DFT results

formula	space group	case	method	remark	result
Hf3Ti2VN6	P3m1	-	DFT-PBEsol	-	density of states within about 0.4 eV of the Fermi level 0.448 states/eV per atom
tantalum disilicide	P3$_{1}$12	Ti substitutional on Ta, substituted fraction x = 1/9	DFT-PBEsol	-	density of states within about 0.4 eV of the Fermi level 0.305 states/eV per atom
AlGa$_{2}$	P4/mmm	Ge substitutional on Ga, substituted fraction x = 1/36	DFT-r2SCAN	-	density of states within about 0.4 eV of the Fermi level 0.355 states/eV per atom
Mg$_{5}$Ni (110) surface	P4/mmm	8.8 Å slab	MVS	-	density of states within about 0.2 eV of the Fermi level 0.452 states/eV per atom
Bi$_{2}$MnSr	C2	neutral Mn vacancy (site 2 of 2), 32-atom supercell	vdW-DF2	doubtful: the moment doesn't fit the electron count, so bands are partly filled on this k-mesh	net spin moment of the cell 3.27 μB; largest spin moment on one atom 3.517 μB
Co$_{3}$Fe$_{4}$ (0001) surface	R$\bar{3}$m	5.7 Å slab	DFT-PBEsol	doubtful	spin polarisation near the Fermi level -35.41 %
Ni$_{9}$SbTi$_{2}$	P4/mmm	neutral Ni vacancy (site 2 of 4), vs. pure elements, 48 atoms/cell	DFT-r2SCAN	-	defect formation energy 2.05 eV
Fe$_{4}$Ni$_{5}$Pd$_{4}$	I4/m	-	DFT-PBEsol	-	density of states within about 0.4 eV of the Fermi level 0.862 states/eV per atom; spin polarisation near the Fermi level -59.30 %; shear modulus (Hill average) 75.00 GPa; Young's modulus (Hill average) 200.4 GPa; elastic constant C11 281.7 GPa; elastic constant C12 154.1 GPa
Cu$_{9}$Pd$_{2}$Rh	P4/mmm	neutral Rh vacancy, 48-atom supercell	DFT-r2SCAN	-	mean outward shift of the defect site's first shell of neighbours -0.048 Å; largest shift of a host atom 0.060 Å
Pt$_{5}$Rh$_{3}$	I4/mmm	-	N12	-	density of states within about 0.4 eV of the Fermi level 1.662 states/eV per atom
zinc metastannate	R$\bar{3}$c	-	DD-r2SCANH	-	onset of strong absorption (10 per μm) 4.945 eV; reflectance at 589 nm 9.627 %; refractive index at 589 nm 1.900; extinction coefficient at 589 nm 0.000; refractive index at 193 nm 2.070; extinction coefficient at 193 nm 0.305
CsCuSe	Cmcm	-	DFT-r2SCAN	doubtful	hole mass (harmonic mean over directions) 0.589 m_e